Computed values

DFT-LDA run on cobalt monosilicide (CoSi) (P63/mmc, hexagonal) finished: DOS near EF (about ±0.2 eV) = 0.838 states/eV per atom